{"compound": "polar orthorhombic (Pca21) HfO2 with Al on 12.5% of the cation sites and compensating vacancies on 3.12% of the O sites", "system": "(111) film at 0% biaxial strain, one quasi-random Hf28Al4O62 cell, uniform polarization reversal with the polar and spacer layers swapping roles", "method": "r²SCAN+rVV10", "remark": "not checked against measurements; a more distorted form of the stress-free polar phase is lower; another path to the same state is lower", "transition-state energy for polarization switching, relative to the initial polar state [meV per formula unit]": 28.5}
{"compound": "ScAl", "space_group": "Pm-3m", "system": "Si diffusion via vacancies, occupying the Al lattice site, associated with a missing Al atom", "method": "DFT-r2SCAN", "remark": "not checked against measurements", "solute–vacancy binding energy (positive = attractive) [eV]": 0.34}
{"compound": "CH on the (111) surface of iridium precovered with 9.7 oxygen atoms per nm²", "system": "A = 1.03 nm²", "method": "optB88-vdW//rev-vdW-DF2", "remark": "the same calculation in rev-vdW-DF2 missed its lab check on clean surfaces; the layer rearranges into a higher form than its reference, and a lower one may exist; the search may have missed a lower arrangement of the layer", "reaction energy of formation from gaseous CH4 and gaseous H2 [eV]": 1.61, "weakening of adsorption relative to the clean surface (positive if weaker) [eV]": 1.12}
{"compound": "clean TiN(100) slab", "system": "etch step *Ti + *NH2 + HCl(g) → *Ti-Cl + NH3(g) (HCl turning NH2 into NH3; once the site has reacted with 2 HCl), cell area 1.16 nm²", "method": "r²SCAN+rVV10", "remark": "not checked against measurements; other bonds change too", "reaction energy from the separated reactants to the separated products, at the best site found [eV]": -1.37}